At the r2SCAN+rVV10 level, a surface Ru atom (bonded to 9 Ru, and to C and O of the adsorbate; 1.2 Å below the adsorbate-free surface's top heavy atom; one of 3 alike) beside intact adsorbed Co(CO)3(NO) on Ru(0001)-(2×2) with 0.25 ML of O in hcp sites (coverage 0.99 per nm²) shows a shortest Ru–Ru bond length of 2.56 Å, a length of the longest ruthenium–ruthenium bond of 2.74 Å, a Ru–C bond length to the adsorbate of 2.16 Å and a Ru–O bond length to the adsorbate of 2.18 Å.